First-principles data

AgSiZr$_2$ (Cmcm) | r²SCAN | density 6.92 g/cm³ | energy above competing phases 125 meV/atom | cohesive energy 5.22 eV/atom | states at Fermi level 0.36 per eV per atom